{"formula": "BeAg2SnS4", "sg": "I-4", "case": "(100) surface, 5.6 Å film", "xc": "hybrid DFT (HSE06)", "computed VBM–CBM gap [eV]": 2.86}
{"formula": "vanadium(II) bromide", "sg": "P-3m1", "case": "neutral bromine self-interstitial (Br(i)), 27-atom cell, V-rich", "xc": "r2SCAN+rVV10", "remark": "not the ground state", "formation energy [eV]": 4.30}
{"formula": "Co3IrNi2Rh2", "sg": "C2/m", "xc": "DFT (r2SCAN)", "net spin moment [μB/atom]": 1.24}
{"formula": "Ag3Rb3SbSe8", "sg": "P1", "case": "close pair", "xc": "r2SCAN+D4", "computed widest gap in the density of states around EF [eV]": 0.506, "computed E_LUMO − E_HOMO [eV]": 0.506}
{"formula": "BiGe2O7Sb", "sg": "C2", "xc": "evGW0@PBEsol", "computed VBM–CBM gap [eV]": 3.16}
{"formula": "Ti15In6Bi2As", "sg": "Fmmm", "xc": "PET-OMAD-S (machine-learned potential)", "volume [Å³/atom]": 17.8}
{"formula": "Au2Ge2La", "sg": "I4/mmm", "xc": "r2SCAN+SOC", "DOS within ~0.4 eV of EF [states/eV per atom]": 0.280}
{"formula": "Pt3V(311) slab", "sg": "Pm-3m", "case": "5.8 Å film", "xc": "DFT (r2SCAN)", "net spin moment [μB/atom]": 0.41}
{"formula": "Pb2SO4F2", "sg": "C2/c", "case": "(001) surface, 12.3 Å film", "xc": "DFT (LDA)", "valence band maximum below the vacuum level [eV]": 5.88}
{"formula": "InNp2Pt2", "sg": "P4/mbm", "xc": "DFT (LDA)", "remark": "doubtful: it includes the strain energy of another functional's geometry", "enthalpy of formation [eV/atom]": -0.13}
{"formula": "BrCaI2K(010) slab", "sg": "P2_1/m", "case": "4.6 Å film", "xc": "DFT (LDA)", "E_vac − E_CBM [eV]": 2.36}
{"formula": "Au2Pd6Zr", "sg": "C2/m", "case": "neutral vacancy on the palladium sublattice (V(Pd)) (next to 3 Au and 9 Pd), 36-atom cell, from the pure elements", "xc": "DFT (r2SCAN)", "formation energy [eV]": 1.36}
{"formula": "SnSSe", "case": "sheet", "xc": "HSE12", "valence band maximum below the vacuum level [eV]": 6.92}
{"formula": "AgAuS", "sg": "P2_1/m", "case": "substitutional arsenic on the sulfur site (As(S)), 1 in 12", "xc": "r2SCAN+D3(BJ)", "lattice parameter along the a axis [Å]": 4.068, "cell parameter along the b axis [Å]": 5.996, "lattice parameter c [Å]": 5.791, "average of the 4 shortest interatomic distances from the doping site [Å]": 2.504, "change in average atomic volume [%]": -1.086}
{"formula": "MgBeSi2As3P", "sg": "P1", "xc": "HSE03", "enthalpy of mixing ΔH_mix from the I-4 end members MgBeSi2As4 and MgBeSi2P4 [meV/atom]": 3.059}
{"formula": "Ta2W2S3Se5", "sg": "P3m1", "case": "neutral Se-on-W antisite (site 1 of 2), 48-atom cell, from the pure elements", "xc": "r2SCAN+SOC", "remark": "doubtful: it includes the strain energy of another functional's geometry", "formation energy [eV]": 5.07}